HSE06 run on Si₅C₂N₄ (space group Cmc2₁, orthorhombic) finished: magnetic moment = 0.00 μ_B/atom
r²SCAN run on Rh₂ZrHfSb₂ (space group P-4m2, tetragonal), (100) slab (remark: may be polar) finished: specific surface energy = 1.72 J/m²